DFT results

We ran one-shot HSE06 on r2SCAN+rVV10 orbitals and geometries on a free-standing (001) film of 6 cation layers cut from polar orthorhombic (Pca21) ZrO2 (polar axis c, 1×2 cell, with 2 × (OH⁻ added on the positive face and H⁺ added on the negative face), doped with 1 Si for Zr per 53 Å² cell, dopants in the outermost cation layer at the polarization's positive face) (remark: not checked against measurements; sensitive to the arrangement of H; the k-mesh can miss a band edge) and found that its ionisation energy of the positively polarised face is 7.51 eV, its ionization energy (IE) at the face with negative polarization charge is 6.64 eV, its electron affinity of the positive polar surface is 2.16 eV, its electron affinity (negative polarization face) is 1.29 eV and its theoretical VBM–CBM gap (counting any surface states) is 5.34 eV.

When a free-standing (11-20) film of 3 cation layers cut from hexagonal (P-3m1) La2O3 (indexed on a 3.9 × 3.9 × 6.1 Å cell, bare) is calculated with one-shot HSE06 on r2SCAN+rVV10 orbitals and geometries (remark: not checked against measurements; the k-mesh can miss a band edge), the average ionization potential of the two surfaces is 4.99 eV, the electron affinity E_vac − E_C (avg. of both sides) is 1.02 eV and the theoretical VBM–CBM gap (counting any surface states) is 3.97 eV.

When an unsupported 5-cation-layer HfO2 (111) slab cleaved from the cubic Fm-3m phase (at -1.5% biaxial strain, bare, held to its symmetry) is calculated with r2SCAN+rVV10 (remark: not checked against measurements; keeps its phase only while its symmetry is held; the k-mesh can miss a band edge), the average ionization potential of the two surfaces is 7.38 eV, the electron affinity E_vac − E_C (avg. of both sides) is 2.84 eV and the theoretical VBM–CBM gap (counting any surface states) is 4.54 eV.

We ran one-shot HSE06 on r2SCAN+rVV10 orbitals and geometries on a polar o-phase (Pca21) Hf0.5Zr0.5O2 (010) film with 7 layers of metal ions and vacuum on both sides (c-axis polarization, alternating hafnium and zirconium planes, uncovered surfaces) (remark: this method missed its lab check; the k-mesh can miss a band edge) and found that its bulk-referenced ionization potential on the side with the higher vacuum level is 8.53 eV and its ionization energy from the bulk VBM at the surface with the lower vacuum level is 8.46 eV.

We ran r2SCAN+rVV10 on a polar o-phase (Pca21) ZrO2 (011) film with 8 layers of metal ions and vacuum on both sides (polar axis along c, 3 H2O adsorbed on each surface per 38 Å² cell) (remark: the same calculation in HSE06 missed its lab check; sensitive to the arrangement of H; the k-mesh can miss a band edge) and found that its bulk-based ionization potential (IP) of the positive polar face is 5.67 eV and its ionisation energy from the bulk band edge (polarisation's negative face) is 7.72 eV.

We ran r2SCAN+rVV10 on a (10-10) slab in vacuum with 6 cation layers cleaved from bulk wurtzite GaN (space group P6_3mc) (nothing adsorbed on either face) (remark: the same calculation in HSE06 missed its lab check; the k-mesh can miss a band edge) and found that its depth of the bulk valence band maximum below the average of the two surface vacuum levels is 6.05 eV.

We ran one-shot HSE06 on r2SCAN+rVV10 orbitals and geometries on a free-standing (01-12) film of 8 cation layers cut from α (corundum, R-3c) Ga2O3 (indexed on a 5.0 × 5.0 × 13.4 Å cell, with 1 HF taken up on each face per 27 Å² cell) (remark: not checked against measurements; sensitive to the arrangement of H; the k-mesh can miss a band edge) and found that its average ionization potential of the two surfaces is 9.08 eV, its electron affinity E_vac − E_C (avg. of both sides) is 4.77 eV and its theoretical VBM–CBM gap (counting any surface states) is 4.30 eV.

We ran one-shot HSE06 on r2SCAN+rVV10 orbitals and geometries on a free-standing (101) slab of tetragonal (P42/nmc) HfO2 with 6 cation layers (indexing cell: 3.6 × 3.6 × 5.2 Å, surfaces: bare, defects per 45 Å² cell: 2 Al_Hf and 1 V_O, dopant position: second cation layer) (remark: not checked against measurements; the doped film is only metastable; the k-mesh can miss a band edge) and found that its IP (surface near the dopants) is 7.06 eV, its VBM depth below the far-side vacuum level is 7.90 eV, its dopant-side electron affinity is 1.98 eV, its E_EA at the face opposite the dopant side is 2.82 eV and its theoretical VBM–CBM gap (counting any surface states) is 5.08 eV.